Within DFT (LDA), tungsten digermanide (WGe₂) [P6₂22, hexagonal] is found to have a density of states N(E) averaged over approximately EF ± 0.2 eV of 0.290 states/eV per atom.
CuPt-ordered GaAs₀.₅Sb₀.₅ was studied in RPBE, where its density of states N(E) averaged over approximately EF ± 0.2 eV equals 0.019 states/eV per atom.